CrB-type zirconium monosilicide (temp. 300 K) was studied in DFT-r2SCAN (remark: metallic, and in good metals electrons carry most of the heat; the lattice part leaves out scattering by electrons, so may be too high), where its electronic thermal conductivity κ_e at 300 K estimated using the Wiedemann-Franz law equals 55 W m-1 K-1, its κ_ph ∥ a equals 33 W m-1 K-1, its b-direction phonon thermal conductivity k_ph equals 31 W m-1 K-1 and its c-axis phonon thermal conductivity k_ph equals 39 W m-1 K-1. When ZrSi (phase not stated) is measured, the thermal conductivity is 15.6 W/(m K) (293 K).

monoclinic HfIn3F7 (space group Cm) was studied in DFT-r2SCAN (remark: has imaginary modes), where its optical permittivity ε_opt equals 3.43, its optical index n equals 1.85, its double refraction equals 0.179, its reflectance R (hν < E_g) equals 0.089, its high-frequency polarizability α_∞ equals 23.4 Å³ per formula unit and its highest polar longitudinal optical phonon frequency equals 584 cm⁻¹.

Within DFT-r2SCAN, SnTaV3O12 (space group R3c) is found to have a powder SHG coefficient of 1.70 pm/V, a max. d_SHG (all polarizations parallel) of 2.34 pm/V and a Miller's ratio of 0.083 pm/V.

Tb3Cu3Sb4 (space group I-43d) was studied in DFT-r2SCAN, where its band center of the strongest IR absorption equals 126 cm⁻¹, its integrated molar absorption coefficient of the strongest IR band equals 949 km/mol, its total infrared absorption intensity equals 1225 km/mol and its highest polar longitudinal optical phonon frequency equals 201 cm⁻¹.

Within DFT-r2SCAN, monoclinic Sc4N2Se3 (space group C2/m) is found to have a highest phonon frequency ω_max of 776 cm⁻¹, a highest LO phonon frequency at Γ of 776 cm⁻¹, an average phonon frequency of 262 cm⁻¹, a Debye temp. (from avg. phonon frequency) of 502 K, a maximum phonon gap width Δω_max of 76 cm⁻¹ and a zero-point energy of 48.7 meV atom⁻¹.

Hole transport in rutile germanium dioxide was studied in HSE06 + SOC, where its thermopower S with 1e+18 carriers/cm³ at 600 K equals 624 μV K⁻¹, its thermopower S with 1e+19 carriers/cm³ at 600 K equals 426 μV K⁻¹, its thermopower S with 1e+20 carriers/cm³ at 600 K equals 235 μV K⁻¹ and its thermopower S with 1e+21 carriers/cm³ at 600 K equals 88 μV K⁻¹.

Hole transport in monoclinic C4H14Li2O12P4 (space group C2/c) was studied in r2SCAN + SOC, where its thermopower S with 1e+18 carriers/cm³ at 300 K equals 677 μV K⁻¹, its thermopower S with 1e+19 carriers/cm³ at 300 K equals 480 μV K⁻¹, its thermopower S with 1e+20 carriers/cm³ at 300 K equals 290 μV K⁻¹ and its thermopower S with 1e+21 carriers/cm³ at 300 K equals 138 μV K⁻¹.

Within DFT-r2SCAN, CuBe2GaSe4 (space group I-42m) (at 300 K) is found to have a cubic force at classical thermal amplitudes (% of harmonic) of 18, a four-phonon scattering as a percentage of all scattering of heat-carrying phonons of 9 and a wave-like tunneling share of κ_L in percent of 1.

BaSrNiWO6 (space group F-43m) (at 300 K) was studied in r2SCAN+U, where its phonon frequency at 50% of cumulative κ_lat (grain size 100 nm) equals 115 cm⁻¹ and its phonon frequency at 90% of cumulative κ_lat (grain size 100 nm) equals 395 cm⁻¹.

Within DFT-r2SCAN, orthorhombic Sn2MgO5 (space group Cmcm) is found to have an rms atomic displacement of magnesium per Cartesian direction at 298 K of 0.077 Å, an rms atomic displacement of tin per Cartesian direction at 298 K of 0.059 Å and an rms atomic displacement of oxygen per Cartesian direction at 298 K of 0.084 Å.

Hole transport in rhombohedral SbSiTe3 (space group R-3) was studied in r2SCAN + SOC (remark: The undoped crystal's own electrons and holes change the coefficient by 10 μV/K or more up to 10¹⁸ per cm³ at 600 K and up to 10¹⁹ at 900 K, and the second set's often at heavier doping and lower temperature too. Those values hang on the gap, and on giving electrons and holes the same relaxation time. r2SCAN usually makes a gap too narrow. HSE06 gives these bands a gap of 0.66 eV), where its highest power factor normalised by the relaxation time at 300 K equals 7.1 ×10¹⁰ W/(m K² s), its highest power factor normalised by the relaxation time at 600 K equals 20 ×10¹⁰ W/(m K² s) and its highest power factor normalised by the relaxation time at 900 K equals 35 ×10¹⁰ W/(m K² s).

Electrons as charge carriers in tetragonal TiSr2O3F2 (space group P4/nmm) was studied in r2SCAN + SOC, where its thermopower S with 1e+18 carriers/cm³ at 300 K equals -552 μV K⁻¹, its thermopower S with 1e+19 carriers/cm³ at 300 K equals -354 μV K⁻¹, its thermopower S with 1e+20 carriers/cm³ at 300 K equals -157 μV K⁻¹ and its thermopower S with 1e+21 carriers/cm³ at 300 K equals -23 μV K⁻¹.